DFT-r2SCAN gives an Al_Ni center in half-Heusler YbNiSb (sublattice concentration 1/8) (remark: doubtful) a substitution energy of 0.1 eV.
PBEsol+DMFT gives the (11-20) surface plane of CsCrTe2 (R-3m) (6.2-Å-thick slab) a calculated VBM–CBM gap of 0.0 eV.
Experiment gives GaAs (F-43m) a surface energy of 0.73 J/m² (single crystal, (110) face, indentation bend fracture). SCAN+rVV10 predicts that the (100) surface plane of GaAs (P42/mnm) (13.8-Å-thick slab) (remark: doubtful: it includes the strain energy of another functional's geometry) has a surface energy γ of 0.5 J m⁻².
r2SCAN+D3(BJ)-ATM predicts that Sn substituting for Zr (site 1 of 2) in BaSr3Zr4O12 (Pm) (1 in 8) (remark: doubtful: it includes the strain energy of another functional's geometry) has a substitution energy of 5.4 eV.